First-principles data

Compound, Space group, System, Theory, Remark, Result
YOI, P4/nmm, -, r²SCAN, -, volume 24.6 Å³/atom
Pb12Ti11TcO35F, Fmm2, -, HSEsol, -, volume 13.0 Å³/atom
Mn5FeGe3, P63/mcm, -, r²SCAN, -, volume 13.8 Å³/atom
Zr3Al6Ge, Cmmm, -, r²SCAN, -, formation energy -0.44 eV/atom
Rb2Li2HfTe4, C222, copper interstitial (Cu_i), r2SCAN+rVV10, -, change of the cell's net moment with one Cu atom added 0.00 μB
CaB3N4H, P21/c, -, HSE, -, calculated band gap 4.59 eV
Hg3(BF4)2F4, R-3, -, HSE06+D3, -, magnetic moment 0.00 μB/atom
Ba2BiZnO6, Fm-3m, neutral oxygen vacancy defect (v_O), r²SCAN, -, change of the net moment by a vacancy -2.94 μB
Ca2HfO4, Pbam, (111) slab, r²SCAN, "on (111), next to Ca and O", barrier to splitting gaseous H2 in r2SCAN 0.06 eV; barrier to splitting adsorbed H2 in r2SCAN 0.21 eV; transition-state energy for splitting H2 in r2SCAN 0.06 eV; energy of H2's fragments side by side in r2SCAN -0.21 eV
Cd3TeSe2, I-4m2, (100) slab, r2SCAN+rVV10, -, surface energy 0.43 J/m2
ZrZn3Al2, P4/mmm, -, DFT-LDA, -, formation energy -0.30 eV/atom
SrCa12Bi4Se2Br10, I4/mmm, -, r²SCAN, -, bulk modulus 31 GPa